Simulation summary

PBEsol+D3(BJ) predicts that In₂Sb₂Te₃SSe₂ (Pm, #6) (remark: doubtful: it includes the strain energy of another functional's geometry) has an alloy formation enthalpy from the P21/m parent compounds InSbS₂Se and InSbTe₂Se of 30.23 meV atom⁻¹.
HSE gives Ti₆O (P-31m, #162) a softest optical mode frequency at q = 0 (negative if unstable) of 174.8 cm-1.
r²SCAN gives Sr₃ZnN₂O (P4/mmm, #123) an atomic volume of 19 Å^3/atom.
vdW-DF3-opt2 gives Ru₂PtNi (Cmmm, #65) ((100) plane strained biaxially by +2.4%) a density of states within about 0.2 eV of the Fermi energy of 1.572 states/eV per atom, a mean carrier speed at the Fermi energy of 3.353 10⁵ m/s, a strain energy of 19.67 meV atom⁻¹ and a mean in-plane normal stress in the tension-positive convention of 9.868 GPa.
r2SCAN+SOC predicts that Cs₂SnZn₂Te₄ (C2/m, #12) (remark: doubtful) has a conduction-band effective mass of 0.35 mₑ.
rigid-ion Morse (force field) gives Mg₃ZnO₄ (C2/m, #12) an atomic volume of 9 Å^3/atom.
PBEsol+DMFT gives Sr₂NiCuAs₂ (P-6m2, #187) (using the Sr₂NiCuP₂ cell parameters) a calculated VBM–CBM gap of 0.0 eV.
GGA-PBEsol gives BeLi₂SnS₄ (I-4, #82) an incompressibility of 46 GPa.